Computed values

elementary step OH* → H* + O* on I/Ru(0001) (I precoverage 5.9 nm⁻²), A = 1.02 nm² by r2SCAN+rVV10//rev-vdW-DF2 (remark: not checked against measurements) → reaction energy for separately adsorbed reactants and products -0.29 eV